{"compound": "cubic trivanadium silicide", "method": "BEEF-vdW", "magnetization M [μ_B/atom]": 0.00}
{"compound": "orthorhombic germanium disulphide", "method": "r2SCAN0", "calculated E_gap [eV]": 4.63, "experimental value": "GeS2 (phase not stated): band gap 3.4 eV"}